First-principles data

1. gas-phase reaction e + TaOI₂ → TaI₂ + O⁺ + 2e: B2GP-PLYP-D3(BJ)//ωB97X-D3(BJ) (remark: not checked against measurements; a ground state's spin is unsure) thermochemical threshold at 0 K 21.98 eV
2. the gas-phase ion-pair formation e⁻ + BEtCl → BCl⁻ + C2H5⁺ + e⁻: ωB97M-V//ωB97X-D3(BJ) (remark: not checked against measurements) thermochemical threshold at 0 K 10.66 eV